compound & symmetry & case & theory & remark & result \\
\hline
SnLi₂Rb₂O₄ & C2/m & - & DFT-LDA & - & average electron effective mass 0.37 m₀ \\
CoCuP & P4/nmm & - & PET-OMat-S (machine-learned potential) & - & formation energy per atom -0.3 eV atom⁻¹ \\
PtLaP & I4₁md & - & PET-MAD-S 1.6 (machine-learned potential) & - & formation energy per atom -1.5 eV atom⁻¹ \\
Cr₃Ta₄ & P6/mmm & +3.6% uniaxial strain along [0001] & r2SCAN meta-GGA & - & volume 16 A^3/atom \\
RuInAgH₆ & P312 & - & r2SCAN meta-GGA & - & crystallographic density D_x 6.054 g cm⁻³; average distance from each atom to its closest neighbor 1.789 Å; lattice parameter a 4.683 Å; lattice constant c 4.764 Å; ⟨d⟩ from the Ag site to its 6 NNs 2.034 Å \\
Au₂SiSe₃ & Cmc2₁ & - & DD-RSH-CAM & - & calculated smallest valence-to-conduction band gap at the same k-point 2.858 eV \\
MgZr₂ScN & P4/mmm & +2.4% biaxial strain in the (001) plane, other dimensions held & HSE06 hybrid DFT & without LO-TO splitting & highest-frequency Γ mode without LO–TO splitting 509 cm⁻¹ \\
InZnLaCa & F-43m & - & r2SCAN+SOC & - & volume 28 A^3/atom \\
InSiTe₃ & P-31m & -2.4% uniaxial strain along [1-100] & vdW-DF2 & without LO-TO splitting & highest-frequency Γ mode without LO–TO splitting 427 cm⁻¹ \\
PbCdGeO₄ & Pmc2₁ & +0.8% biaxial strain in the (100) plane & r2SCAN meta-GGA & without LO-TO splitting & highest-frequency Γ mode without LO–TO splitting 536 cm⁻¹ \\
AlScYN₃ & P3m1 & +1% uniaxial strain along [0001] & PET-OMat-S (machine-learned potential) & - & Tr(κ_L)/3 at 300 K 5.989 W m⁻¹ K⁻¹; basal-plane (⊥ c) lattice thermal conductivity at T = 300 K 5.904 W m⁻¹ K⁻¹; κ_L along the c axis at 300 K 6.160 W m⁻¹ K⁻¹; isotopically pure lattice thermal conductivity κ_pure at 300 K, averaged over x, y and z 5.990 W m⁻¹ K⁻¹ \\
Sc₆SbAs₃Se₂ & C2 & - & r2SCAN meta-GGA & - & volume 21 A^3/atom \\
InZnPtTi & F-43m & - & HSE06 hybrid DFT & - & N(E) within ~0.2 eV of E_F 0.390 states/eV per atom; average band velocity magnitude at E_F 4.915 10⁵ m/s; Hill-averaged shear modulus G_H 29.12 GPa; VRH-averaged elastic modulus E 81.90 GPa; elastic modulus C11 157.1 GPa; elastic modulus C12 139.5 GPa \\
BaRaCaWO6 & F-43m & - & vdW-DF2 & - & average electron effective mass 0.91 m₀ \\
SnNb & P2₁3 & - & optPBE-vdW & - & N(E) within ~0.2 eV of E_F 0.536 states/eV per atom \\
Cd4ZnSe5 & R-3m & on the lattice of Mg4ZnSe5 & DFT (PBEsol) & - & N(E) within ~0.2 eV of E_F 0.281 states/eV per atom \\
GaScZnSe₂STe & P1 & - & r2SCAN meta-GGA & - & crystallographic density D_x 4.306 g cm⁻³; average distance from each atom to its closest neighbor 2.408 Å; lattice parameter a 5.883 Å; cell length b 5.979 Å; lattice constant c 6.784 Å; average distance from Se to its 3 nearest neighbors 2.492 Å \\
Bi₂BaS₄ & R-3m & - & r2SCAN+rVV10+SOC & - & calculated E_gap 0.6 eV \\
VZn5 & Cmmm & - & PET-OMat-S (machine-learned potential) & - & bulk modulus B_0 95 GPa \\
LiIn2BiI6 & R3 & - & DFT (PBEsol) & - & harmonic average of the effective mass of holes over crystal directions 0.687 m₀; Hill-averaged shear modulus G_H 4.94 GPa; VRH-averaged elastic modulus E 12.61 GPa; elastic modulus C11 18.05 GPa; elastic modulus C12 8.82 GPa \\
Mg₆Ni₃RhCo₂ & Immm & -1% biaxial strain in the (001) plane & PET-MAD-S 1.6 (machine-learned potential) & - & strain energy E_s 1.930 meV atom⁻¹; average of the two in-plane principal stresses (tension taken as positive) -2.325 GPa \\
Zr₂Lu₃N₄ & P-3m1 & on the lattice of Y3Zr2N4 & r2SCAN meta-GGA & - & N(E) within ~0.2 eV of E_F 0.391 states/eV per atom \\
GaNi₄As₃ & P-6m2 & - & r2SCAN meta-GGA & - & crystallographic density D_x 7.873 g cm⁻³; average distance from each atom to its closest neighbor 2.402 Å; lattice parameter a 3.597 Å; lattice constant c 9.963 Å; ⟨d⟩ from the Ga site to its 6 NNs 2.433 Å \\
ScAgTe2 & P3m1 & - & DFT (PBEsol) & - & volume 28 A^3/atom \\